transition-state theory on rev-vdW-DF2//r2SCAN+rVV10 gives the etch step (*O)SiF3 + Cl(g) → *O• + SiClF3(g) (Cl• breaking the last Si-O back bond, from the Si side; once the site has reacted with 1 HF) on a-SiO2 surface, F surface density 4.1 nm⁻² (at a site where one Si atom starts bonded to F at 1.56, F at 1.56, F at 1.57, O at 1.60 Å, 1.45 nm² cell) (remark: r2SCAN+rVV10 missed its lab check on barriers; one patch of a glass that a learned potential made; one site of one small amorphous model; semilocal DFT tends to lower or remove radicals' barriers; the products lie above the transition state; the surface is metastable, as it has a lower form; without the halogen atom's spin-orbit coupling) a log10 of the reaction rate per free site (s⁻¹) from the gas at 1 Torr and 25 °C of -8.0, a log10 of the reaction rate per free site (s⁻¹) from the gas at 1 Torr and 250 °C of -2.9 and a log10 of the reaction rate per free site (s⁻¹) from the gas at 1 Torr and 600 °C of -0.1.